Formula	System	Theory	Remark	Principal ²⁷Al hyperfine value (smallest in size) [MHz]	Principal ²⁷Al hyperfine value (middle in size) [MHz]	Principal ²⁷Al hyperfine value (largest in size) [MHz]
wurtzite AlN	pair made of a substitutional Hf impurity at the Al site and a substitutional Zr impurity at the Al site, charge +1, spin 1/2, about C1 symmetry, nucleus: Al with 4 N at 1.88 to 1.90 Å, 5.43 Å from the atom with the most spin, mean of 2 alike	HSE06 hybrid DFT	the isotropic part lacks core polarization	12.1	12.4	14.4